Computed values

hexagonal MnScGe [P-62m] by HSE -> DOS near EF (about ±0.2 eV) 0.283 states/eV per atom, spin polarization P close to the Fermi level -63.24 %, maximum site-projected spin moment 4.185 μB
tetragonal ZrHfSi2As2 [P4mm] by HSE -> DOS near EF (about ±0.2 eV) 0.256 states/eV per atom